adsorbate-free β-Ga₂O₃(010), C atom (bonded to 2 H, C and S) of intact adsorbed EtSH, adsorbate coverage of 0.73 per nm² / HSE06 ΔSCF on r2SCAN+rVV10 geometries (remark: not checked against measurements; the surface is metastable, as it has a lower form; at best metastable, as a reacted form is lower) / C 1s XPS binding-energy shift relative to C bonded to 2 H, C and S in gas-phase C2H5SH 0.24 eV
fluorinated monoclinic HfO2(-111), with 18.3 F per nm², C atom (bonded to 3 H and N; one of 2 alike) of intact adsorbed HNMe2, coverage 0.76 per nm² / HSE06 ΔSCF on r2SCAN+rVV10 geometries (remark: not checked against measurements; the surface is metastable, as it has a lower form; a bond of the surface opens) / core-level shift of C 1s, referenced to C bonded to 3 H and N in isolated gas-phase HNMe2 0.26 eV
clean (-111)-oriented monoclinic ZrO₂ surface, C atom (bonded to 3 H and N; C-N 1.43 Å; one of 7 alike) of intact adsorbed Sn(NMe2)4, adsorbate coverage of 0.75 per nm² / r2SCAN ΔSCF on r2SCAN+rVV10 geometries (remark: not checked against measurements) / C 1s core-level shift (CLS) referenced to C with 3 H and one N as bonded neighbors in the isolated Sn(NMe2)4 molecule -0.87 eV / C 1s core-electron binding-energy shift excluding final-state relaxation, relative to C coordinated by 3 H and N in gas-phase Sn(NMe₂)₄ 0.31 eV / final-state contribution to the C 1s core-level shift vs. C bonded to 3 H and N in gas-phase Sn(NMe2)4 -1.18 eV
Si(100)-(2×1):H,OH with one of each on every dimer and all OH along the same edge of the row, C atom (in a molecule with no bond to the surface; bonded to 3 H and C; one of 3 alike) of intact adsorbed NEt3, adsorbate coverage of 0.85 per nm² / r2SCAN ΔSCF on r2SCAN+rVV10 geometries (remark: not checked against measurements; the surface is metastable, as it has a lower form) / core-level C 1s binding-energy shift (relative to C bonded to 3 H and C in gaseous NEt3) -0.65 eV / initial-state part of the C 1s shift (relative to C bonded to 3 H and C in gaseous NEt3) 0.51 eV / final-state (screening) part of the C 1s shift (relative to C bonded to 3 H and C in gaseous NEt3) -1.16 eV
O/TiN(111) (1 ML in bulk-continuation N sites, 1/3 of the O present as OH), C atom (in C6H19N2Si, which has no bond to the surface; bonded to 3 H and N; C-N 1.49 Å; one of 3 alike) of reacted SiMe2(NMe2)2 (turned into C6H19N2Si (with H from the slab, with no bond to the surface)), adsorbate coverage of 1.08 per nm² / RPBE ΔSCF on r2SCAN+rVV10 geometries (remark: not checked against measurements; an idealized termination; other products may be lower; the hole is probably overscreened in this small cell; a charge-transfer final state, so the main line may lie higher) / work-function-corrected C 1s BE shift (adsorbate-free surface Φ added) relative to C bonded to 3 H and N in gas-phase Me2Si(NMe2)2 -0.21 eV
bare anatase TiO2(101), C atom (bonded to 2 H, C and Ga; one of 3 alike) of intact adsorbed GaEt3, coverage 0.86 per nm² / PBEsol ΔSCF on r2SCAN+rVV10 geometries (remark: not checked against measurements) / ΔBE(C 1s) relative to C bonded to 2 H, C and Ga in gaseous GaEt3 -1.06 eV
bare (10-10) facet of hexagonal wurtzite ZnO, C atom (in C9H21O3Ti; bonded to H, O and 2 C; C-O 1.42 Å, C-C 1.52 Å) of the adsorbed product of the step Ti(OiPr)4 → Ti(OiPr)3* + OiPr*, adsorbate coverage of 0.75 per nm² / r2SCAN ΔSCF on r2SCAN+rVV10 geometries (remark: not checked against measurements; the product may have lower forms) / core-level C 1s binding-energy shift (relative to C bonded to H, O and 2 C in gaseous Ti(OiPr)4) 0.66 eV / initial-state part of the C 1s shift (relative to C bonded to H, O and 2 C in gaseous Ti(OiPr)4) 1.67 eV / final-state (screening) part of the C 1s shift (relative to C bonded to H, O and 2 C in gaseous Ti(OiPr)4) -1.01 eV
α-cristobalite SiO2(101) with 4.9 single silanols per nm², C atom (in C4H11GaN2; bonded to 2 H and N) of the adsorbed product of the step O-Ga(NMe2)2* + H → O-Ga(NMe2)(NMeCH2)* + H2 (earlier: Ga(NMe2)3 monomer binds at O-H and loses NMe2 as HNMe2), coverage 0.61 per nm² / PBEsol ΔSCF on r2SCAN+rVV10 geometries (remark: not checked against measurements; the product may have lower forms) / core-level C 1s binding-energy shift (relative to C bonded to 3 H and N in gaseous Ga(NMe2)3) -0.74 eV
clean (110) surface of molybdenum, C atom (in C2H6N; bonded to 3 H and N; one of 4 alike) of the adsorbed product of the step Ti(NMe2)3* → Ti(NMe2)2* + NMe2* (earlier: Ti(NMe2)4 dissociates at its bond to NMe2), adsorbate coverage of 0.89 per nm² / RPBE ΔSCF on r2SCAN+rVV10 geometries (remark: not checked against measurements; the product may have lower forms) / core-level C 1s binding-energy shift (relative to C bonded to 3 H and N in gaseous Ti(NMe2)4, a mean over 8 such atoms, after adding the adsorbate-free surface's work function) -0.85 eV
4H-SiC, V_C–S_C center, 4H polytype, charge +2, on the C site with 4 Si at 1.89 Å and the C site with 4 Si at 1.88 to 1.90 Å, atom: C with 4 Si at 1.88 to 1.94 Å, 3.0 Å from the defect / HSE06 ΔSCF on r2SCAN geometries (remark: such values missed their lab check) / C 1s binding energy shift with respect to the corresponding site in the pristine bulk 0.95 eV / C 1s core-level shift with respect to the site-averaged pristine bulk value 0.98 eV
clean (001)-oriented C54 TiSi₂ surface, C atom (bonded to 3 H and N) of intact adsorbed MeNH2, adsorbate coverage of 0.64 per nm² / r2SCAN ΔSCF on r2SCAN+rVV10 geometries (remark: not checked against measurements; the thin slab distorts; the surface is metastable, as it has a lower form) / core-level C 1s binding-energy shift (relative to C bonded to 3 H and N in gaseous MeNH2, after adding the adsorbate-free surface's work function) -1.14 eV / initial-state part of the C 1s shift (relative to C bonded to 3 H and N in gaseous MeNH2, after adding the adsorbate-free surface's work function) 1.22 eV / final-state (screening) part of the C 1s shift (relative to C bonded to 3 H and N in gaseous MeNH2, after adding the adsorbate-free surface's work function) -2.36 eV
bare AlN (10-10) substrate, C atom (bonded to 3 H and C; one of 3 alike) of intact adsorbed GaEt3, adsorbate coverage of 1.08 per nm² / r2SCAN ΔSCF on r2SCAN+rVV10 geometries (remark: not checked against measurements; at best metastable, as a reacted form is lower) / carbon 1s core-electron binding energy shift (ΔCEBE) relative to the C site bonded to 3 H and one C in gaseous Ga(C2H5)3 -0.17 eV / initial-state part of the C 1s shift (relative to C bonded to 3 H and C in gaseous GaEt3) 1.32 eV / final-state contribution to the C 1s core-level binding-energy shift relative to C bonded to 3 H and C in gas-phase GaEt3 -1.49 eV
bare RuAl (110) substrate, C atom (bonded to 3 H and C; one of 4 alike) of intact adsorbed SiH3(NiPr2), adsorbate coverage of 1.00 per nm² / PBEsol ΔSCF on r2SCAN+rVV10 geometries (remark: not checked against measurements; at best metastable, as a reacted form is lower; the hole is probably overscreened in this small cell) / E_B(C 1s) + Φ(adsorbate-free surface) − E_B(C 1s, C bonded to 3 H and C in SiH₃(NiPr₂) gas) -0.72 eV
amorphous Al₂O₃ bearing 7.2 OH groups per square nanometer, C atom (in a molecule with no bond to the surface; bonded to 2 H, C and Ru; one of 2 alike) of intact adsorbed tricarbonyl(2,3-dimethylbutadiene)ruthenium, adsorbate coverage of 0.90 per nm² / HSE06 ΔSCF on r2SCAN+rVV10 geometries (remark: not checked against measurements; one small patch, and a learned potential made the glass; the surface is metastable, as it has a lower form) / core-level C 1s binding-energy shift (relative to C bonded to 2 H, C and Ru in gaseous Ru(dmbd)(CO)3) -0.43 eV
bare Ir(111), C atom (bonded to H, 2 C and Ru; C-C 1.50 Å, C-Ru 2.16 Å) of intact adsorbed RuCp2, coverage 0.98 per nm² / PBEsol ΔSCF on r2SCAN+rVV10 geometries (remark: not checked against measurements; partly dissociated, with a bond stretched by over 18%; at best metastable, as a reacted form is lower) / E_B(C 1s) + Φ(adsorbate-free surface) − E_B(C 1s, C bonded to H, 2 C and Ru in RuCp2 gas) -0.86 eV
clean (0001) surface of ruthenium, C atom (bonded to 3 C and Hf) of intact adsorbed Hf(MeCp)2Me(OMe), adsorbate coverage of 0.63 per nm² / PBEsol ΔSCF on r2SCAN+rVV10 geometries (remark: not checked against measurements; partly dissociated, with a bond stretched by over 18%; at best metastable, as a reacted form is lower) / core-level C 1s binding-energy shift (relative to C bonded to 3 C and Hf in gaseous Hf(MeCp)2Me(OMe), after adding the adsorbate-free surface's work function) -0.07 eV